Simulation summary

[phonons alone in r2SCAN, at 300 K] Sc₂O (I4₁/amd, tetragonal): electron λ_mfp (300 K, r2SCAN) = 5.2 nm
[phonons alone in r2SCAN, at 300 K] Na4IrGe (I422): electron λ_mfp (300 K, r2SCAN) = 38.7 nm